Computed values

| Compound | Space group | Case | Theory | Calculated band gap [eV] |
|---|---|---|---|---|
| LaHBr2 | P63/mmc | sheet, 2 layers | HSEsol | 4.96 |
| Zr3Ti3Ge2Si | P-62m, No. 189 | - | optPBE-vdW | 0.00 |
| SrCa2O3(10-10) surface | P-3m1, No. 164 | t_film = 6.0 Å | sX-LDA | 1.51 |
| MgAcReO6(11-20) surface | P312, No. 149 | t_film = 10.5 Å | HSEsol | 2.00 |
| Fe5Sn(10-10) surface | P-3m1, No. 164 | t_film = 3.5 Å | PBEsol+DMFT | 0.00 |
| Sc3NiGa3Ge2(10-10) surface | P-62m, No. 189 | t_film = 22.9 Å | HSEsol | 0.00 |
| Hf2CuSi4(001) surface | Cmcm, No. 63 | t_film = 3.6 Å | DFT-HSE06 | 0.00 |
| Ti2Pt2Pd | P4/mbm | - | DFT-HSE06 | 0.00 |